Computed values

| compound | system | theory | remark | shift in Ru 3d5/2 core ionisation energy (binding energy plus adsorbate-free surface work function) relative to ruthenium attached to 4 O in RuO4 gas [eV] |
|---|---|---|---|---|
| clean RuAl(110) slab | Ru atom (in O3Ru; bonded to 3 O, and to 2 Ru of the surface) of reacted RuO4 (split into O2Ru (on Al and Ru) and 2 × O (on Al and Ru)), coverage 1.00 per nm² | RPBE ΔSCF on r2SCAN+rVV10 geometries | not checked against measurements; other products may be lower; less sure for a transition metal in a compound | -9.50 |